formula, symmetry, case, theory, remark, result, expt.
AcMnTeO6, P-31m, -, HSE06, not the ground state, maximum site-projected spin moment 3.074 μB, -
OsMnBaO₆, P312, -1.5% (0001) biaxial strain, PBEsol, -, maximum site-projected spin moment 2.383 μB, -
NbTaFeO₆, Cm, up-up-down magnetic order, PBEsol+U, -, maximum site-projected spin moment 3.340 μB; total energy with respect to the ferromagnetically initialised state 1.331 meV per Fe atom, -
copper metasilicate (CuSiO₃), Pmma, -0.8% (001) biaxial strain, HSE06+D3(BJ), not the ground state, maximum site-projected spin moment 0.751 μB, -
CrLaSe₃, R3̄, -, r2SCAN+rVV10, -, maximum site-projected spin moment 3.107 μB, -
MnSn₂Se₃S₃, Cm, +0.5% (001) biaxial strain, HISS, -, maximum site-projected spin moment 3.899 μB, -
HfZrMoTiO8, P222, -, r2SCAN, -, maximum site-projected spin moment 1.194 μB, -
Ba3SrMn2O6, C2, on the lattice of Ba3SrCu2O6, HSE06, -, maximum site-projected spin moment 3.869 μB, -
MnRe2O8, P-3m1, +0.5% biaxial strain in the (0001) plane, OFR2, not the ground state, maximum site-projected spin moment 4.401 μB, -
beta-BiFeO3, Pnma, -, r2SCAN, not the ground state, maximum site-projected spin moment 4.141 μB, "BiFeO3 (perovskite, R3c): ordered moment 3.7 μB (for Fe, neutron diffraction)"
Ca2ScFe3O8, Cm, on the lattice of Ca2ScIn3O8, r2SCAN, -, maximum site-projected spin moment 4.055 μB, -
RhScBaO₆, P3̄1c, -1% (0001) biaxial strain, HSE06, -, maximum site-projected spin moment 1.168 μB, -